Simulation summary

crystal & case & theory & remark & XPS chemical shift of Hf 4f7/2 from the substrate component [eV] & initial-state contribution to the Hf 4f7/2 core-level shift relative to the substrate peak [eV] & final-state contribution to the Hf 4f7/2 core-level shift relative to the substrate peak [eV] \\
\hline
($\bar{1}$11)-oriented monoclinic HfO$_2$ after surface hydroxylation (2.3 × 10¹⁴ terminal and 2.3 × 10¹⁴ bridging OH groups/cm²) & surface Hf atom (bonded to 6 O, and to O of the adsorbate; 1.5 Å below the adsorbate-free surface's top heavy atom; one of 2 alike) beside the adsorbed product of the step O-H* + Hf(OtBu)4 → O-Hf(OtBu)3* + tBuOH, θ = 0.76 nm⁻² & r2SCAN ΔSCF on r2SCAN+rVV10 geometries & its lab check passed, but had no case like this; the product may have lower forms; less sure for a transition metal in a compound & 0.21 & 0.14 & 0.07 \\